DFT results

We ran r²SCAN+rVV10 on rev-vdW-DF2 geometries on an ordered monolayer of the alcohol C8H18O (R-OH → RO* + ½ H2, R = octyl) on unmodified ruthenium (0001) (remark: not checked against measurements; a small difference, which magnifies errors) and found that its differential reaction energy per molecule from 3.97 to 4.54 molecules/nm² (negative = favorable) is -1.9 eV and its differential reaction energy per molecule from 4.54 to 5.29 molecules/nm² (negative = favorable) is -1.0 eV. When an inhibitor layer of isopropanol (bound by iPrOH → C3H7O* + ½ H2) on bare Mo(110) slab (1.54 nm² supercell) is calculated with rev-vdW-DF2//r²SCAN+rVV10 (remark: r2SCAN+rVV10 missed its lab check on layers' densities and losses; the full layer's count is a toss-up), the stepwise reaction energy per added molecule for a coverage increase from 3.3 to 3.9 molecules/nm² is -1.47 eV and the stepwise reaction energy per added molecule for a coverage increase from 3.9 to 4.6 molecules/nm² is -0.58 eV. When an ordered monolayer of the phosphonic acid C10H6F17O3P (R-PO(OH)2 → RPO3H* + H*, R = 1H,1H,2H,2H-perfluorodecyl, H* on a surface anion) on bare monoclinic HfO2(001) is calculated with rev-vdW-DF2 (remark: not checked against measurements; a small difference, which magnifies errors; at one density or more, includes a rearrangement of the surface; at one density or more, protons moved, so the layer isn't quite the equation's product), the differential reaction energy per molecule from 2.53 to 3.79 molecules/nm² (negative = favorable) is -3.4 eV. When an inhibitor layer of butanoic acid (bound by nPrCOOH + OH* → C4H7O2* + H2O) on OH-terminated amorphous Al2O3 (7.2 OH nm⁻²) (1.11 nm² supercell) is calculated with r²SCAN+rVV10 (remark: this method missed its lab check on layers' densities and losses; one patch of a glass that a learned potential made; the slab has a lower form), the stepwise reaction energy per added molecule for a coverage increase from 0 to 0.9 molecules/nm² is -0.86 eV, the stepwise reaction energy per added molecule for a coverage increase from 0.9 to 1.8 molecules/nm² is -0.83 eV, the stepwise reaction energy per added molecule for a coverage increase from 1.8 to 2.7 molecules/nm² is -0.62 eV, the stepwise reaction energy per added molecule for a coverage increase from 2.7 to 3.6 molecules/nm² is -0.37 eV, the stepwise reaction energy per added molecule for a coverage increase from 3.6 to 4.5 molecules/nm² is -0.14 eV and the stepwise reaction energy per added molecule for a coverage increase from 4.5 to 5.4 molecules/nm² is 0.59 eV.